Compound; Space group; Case; Functional; Result
orthorhombic AlY₃Se₆(021) surface; Cmc2₁; -; r²SCAN+rVV10; surface energy 0.7 J m-2
BiSb3Te6; R3m; -; phonons at Γ and the response to a field (r²SCAN+rVV10); "static dielectric constant εs (AMSET input) 129.8; effective polar-optical-phonon (POP) energy 17 meV"
tetragonal Al₄Ag₈La; I4/mmm; -; r2SCAN; volume per atom 18 Å³/atom
orthorhombic VMgCsF₆; Imma; -; Boltzmann equation in r²SCAN+U; "wave-like tunneling fraction of the lattice thermal conductivity at 300 K from the Boltzmann transport equation with r2SCAN+U 31.15 %; mean relative phonon linewidth at 300 K (r2SCAN+U) 4.7 %"
tetragonal TcLaSi; P4/nmm; -; r2SCAN; volume per atom 22 Å³/atom
tetragonal CuK₂Cl₅(301) surface; I4mm; -; r²SCAN+rVV10; surface energy 0.2 J m-2
tetragonal CuTiSiAs(113) surface; P4/nmm; -; r2SCAN; surface energy 1.4 J m-2
trigonal AlFe₄Ge; P3m1; -; r2SCAN; "site magnetic moment (max.) 2.81 μB; net magnetization 1.50 T; absolute spin polarisation at the Fermi level 57 %; ferromagnetic stabilization energy relative to the lowest competing magnetic order 29 meV per magnetic atom"
monoclinic ZnCd₂Te₃; Cc; -; r²SCAN+rVV10; lattice thermal conductivity along the most conductive direction at 300 K (BTE, r2SCAN) 4.31 W/m-K
tetragonal In₂TeSe₄; I4/m; -; r²SCAN's bands fitted to HSE06's (with spin-orbit coupling); Eg used (HSE06+SOC) 2.05 eV
Mo5Cr11; Pm; (10-1) surface; r²SCAN+rVV10; surface energy 3.0 J m-2
cubic BeZn₃Se₄(210) surface; P4̄3m; -; r2SCAN; surface energy 0.6 J m-2
orthorhombic SnMg₂GeN₄; Pmn2₁; -; perturbation theory (r²SCAN); high-frequency dielectric constant ε∞ used in the AMSET calculation 5.1
CuAsO4; C2/c; -; r²SCAN+rVV10; volume per atom 13 Å³/atom
Bi4CdO9; P2/c; -; r2SCAN; lattice thermal conductivity along the most conductive direction at 300 K (BTE, r2SCAN) 1.47 W/m-K
scheelite WSrO₄; I4₁/a; -; r²SCANh; net magnetization 0.0 μB per atom
rhombohedral Bi₄Y₅Se; R3̄m; -; r²SCAN+rVV10; volume per atom 30 Å³/atom
monoclinic Ge₂Te₃; C2/m; -; HSE06; calculated direct band gap 1.32 eV
orthorhombic BeK₂Se₂; Ibam; -; r²SCAN, averaged at 300 K, over all directions; mean hole effective mass mh* 1.98 m_e
trigonal Nb₂SrBa₃O₉; P3̄m1; -; r2SCAN; net magnetization 0.0 μB per atom
tetragonal BiAl₂P; I4̄2d; -; Boltzmann equation in r²SCAN+rVV10; "proportion of κL due to wave-like phonon tunnelling at 300 K (Boltzmann equation, r2SCAN) 0.43 %; max-to-min anisotropy ratio of the phonon thermal conductivity at 300 K from r²SCAN BTE calculations 1.18; lowest directional κL at 300 K (r2SCAN, phonon BTE) 20.39 W/m-K; ⟨Γ/ω⟩ (phonon BTE, r2SCAN, 300 K) 0.55 %; κl,avg (300 K, phonon BTE, r2SCAN) 22.87 W/m-K"
alpha-Ga₂O₃(011̄2) surface; R3̄c; -; r2SCAN; surface energy 1.5 J m-2
cubic Be₃ZnTe₄; P4̄3m; temperature: 300, mass of: Zn, mass: 9.0; Boltzmann equation in r²SCAN, with Zn's mass set to 9; "relative coherence contribution to the lattice thermal conductivity at 300 K (BTE, r2SCAN, one element's mass changed) 0.60 %; 4-phonon to total scattering rate ratio τ_4ph⁻¹/τ_tot⁻¹ for heat-carrying modes with one element's mass rescaled (phonon BTE, r2SCAN, 300 K) 9.5 %; κ-weighted median phonon MFP at 300 K with mass substitution on one element (Boltzmann transport, r2SCAN meta-GGA) 120.6 nm; r2SCAN phonon thermal conductivity in the a direction at 300 K from Boltzmann transport theory with one element's mass artificially altered 39.12 W/m-K; b-axis lattice thermal conductivity at 300 K (BTE, r2SCAN) with the atomic mass of one element changed 39.12 W/m-K; κL along c at 300 K (r2SCAN BTE, mass of one atomic species changed) 39.12 W/m-K"
tetragonal LaOF; P4/nmm; -; r2SCAN; maximum over directions of the r2SCAN lattice thermal conductivity (LTC) at 300 K 8.40 W/m-K